DFT results

Hf₄GaC₂Te in P6̄m2 | GGA-PBEsol | volume: 16.6 Å³/atom
Gd₂Zn₂In in P4/mbm | HSE12s | density of states within about 0.2 eV of the Fermi level: 0.490 states/eV per atom | spin polarisation near the Fermi level: -32.71 % | largest spin moment on one atom: 7.333 μB
Rh₃Zn₂As in P3̄m1 | GGA-PBEsol | density of states within about 0.2 eV of the Fermi level: 0.390 states/eV per atom
IrCo₄ in C2/m | PET-OMat-S (machine-learned potential) | volume: 11.7 Å³/atom
V₂C in I4/mcm | MS-PBEl | calculated band gap: 0.00 eV; vs measured: VC0.5 (alloy, orthorhombic, Pbcn): band gap 0 eV (a metal, no gap)
Ag₃Zn in Pm3̄m, constrained to the Ag₃Hg lattice | PET-OMAD-S (machine-learned potential) | lowest optical phonon at the zone centre (negative if imaginary): 74.66 cm⁻¹
RhFe₇ in Fm3̄m | DFT-LDA (remark: doubtful: it includes the strain energy of another functional's geometry) | energy of formation: 0.29 eV/atom
BaCoF₆ in R3̄m | r²SCAN | largest spin moment on one atom: 3.474 μB
In₅As₃S₃ in Pmm2, biaxial ε∥ = +3.6%, (010) plane | HSE | calculated smallest direct gap: 0.972 eV | energy relative to the unstrained cell: 18.68 meV/atom | mean in-plane stress, positive in tension: 2.842 GPa
Hf3SSe5 in P31m | MACE-MPA-0+D3(BJ) (machine-learned potential) | volume: 23.4 Å³/atom
KRhSe₂ in R3̄m | GGA-PBEsol (remark: doubtful) | static permittivity: 14.7
HfMn2Ni9 in P4/mmm | GGA-PBEsol | volume: 11.4 Å³/atom
UGeSe in I4/mmm | r²SCAN | net moment: 0.68 μB/atom
GdCdAsO in P4/nmm | r²SCAN | largest spin moment on one atom: 6.753 μB
orthorhombic BeSiN2 in Pna21, +1.5% biaxial strain in the (001) plane | GGA-PBEsol | calculated smallest direct gap: 5.157 eV
Ca₂Cr₂O₅ in P4/mmm | GGA-PBEsol (remark: not the ground state) | energy of formation: -2.33 eV/atom